First-principles data

- RbCo(SeO₄)₂ [P-1]: r2SCAN+U shifted to the HSE06 gap n∞ 1.82, high-frequency dielectric constant 3.31, refractive index at a wavelength of 589 nm 1.90, birefringence Δn at long wavelengths 0.051, Δn at 589 nm 0.082, V-number 10
- Gd₆CoCl₁₀ [P-1]: r2SCAN+rVV10 shifted to the HSE06 gap n∞ 2.43, high-frequency dielectric constant 5.93, refractive index at a wavelength of 589 nm 2.21, birefringence Δn at long wavelengths 0.195, Δn at 589 nm 0.411, lowest photon energy with direct absorption coefficient α_dir ≥ 1 μm⁻¹ 1.21 eV
- AcAsO₃ [P2₁/m]: r2SCAN shifted to the HSE06 gap n∞ 2.02, high-frequency dielectric constant 4.09, refractive index at a wavelength of 589 nm 2.07, birefringence Δn at long wavelengths 0.056, Δn at 589 nm 0.062, V-number 33
- Ni₃Mn₂Nb(PO₄)₆ [P1]: r2SCAN+U shifted to the HSE06 gap n∞ 2.82, high-frequency dielectric constant 7.96, refractive index at a wavelength of 589 nm 1.29, birefringence Δn at long wavelengths 1.081, Δn at 589 nm 0.615, lowest photon energy with direct absorption coefficient α_dir ≥ 1 μm⁻¹ 0.79 eV
- K2Nb3Br9 [C2/m]: r2SCAN+rVV10 shifted to the HSE06 gap n∞ 2.49, high-frequency dielectric constant 6.18, refractive index at a wavelength of 589 nm 2.18, birefringence Δn at long wavelengths 0.020, Δn at 589 nm 0.118, lowest photon energy with direct absorption coefficient α_dir ≥ 1 μm⁻¹ 1.48 eV
- Ag₆AtCl₅ [C2/m]: r2SCAN shifted to the HSE06 gap n∞ 2.21, high-frequency dielectric constant 4.86, refractive index at a wavelength of 589 nm 2.31, birefringence Δn at long wavelengths 0.006, Δn at 589 nm 0.009, lowest photon energy with direct absorption coefficient α_dir ≥ 1 μm⁻¹ 3.15 eV
- C11H15ClN4O [P-1]: r2SCAN+rVV10 shifted to the HSE06 gap n∞ 1.75, high-frequency dielectric constant 3.05, refractive index at a wavelength of 589 nm 1.80, birefringence Δn at long wavelengths 0.396, Δn at 589 nm 0.476, V-number 18
- Y₂CoPtO₆ [P2₁/c]: r2SCAN+U shifted to the HSE06 gap n∞ 2.28, high-frequency dielectric constant 5.19, refractive index at a wavelength of 589 nm 2.37, birefringence Δn at long wavelengths 0.055, Δn at 589 nm 0.062, V-number 19
- Cs₃K(SeO₃)₂ [P-3m1]: r2SCAN shifted to the HSE06 gap n∞ 1.67, high-frequency dielectric constant 2.79, refractive index at a wavelength of 589 nm 1.69, birefringence Δn at long wavelengths 0.078, Δn at 589 nm 0.083, V-number 42
- CdTcCl₆ [P-31m]: r2SCAN+rVV10 shifted to the HSE06 gap n∞ 1.98, high-frequency dielectric constant 3.91, refractive index at a wavelength of 589 nm 2.06, birefringence Δn at long wavelengths 0.107, Δn at 589 nm 0.122, V-number 14
- AlCl3 [R-3]: r2SCAN+rVV10 shifted to the HSE06 gap n∞ 1.78, high-frequency dielectric constant 3.18, refractive index at a wavelength of 589 nm 1.81, birefringence Δn at long wavelengths 0.030, Δn at 589 nm 0.033, V-number 52 [measured: AlCl3 (hexagonal): refractive index = 1.56 (at 589 nm)]
- CsB₉H₁₄ (cesium tetradecahydrononaborate) [P-1]: r2SCAN shifted to the HSE06 gap n∞ 1.75, high-frequency dielectric constant 3.07, refractive index at a wavelength of 589 nm 1.78, birefringence Δn at long wavelengths 0.082, Δn at 589 nm 0.100, V-number 32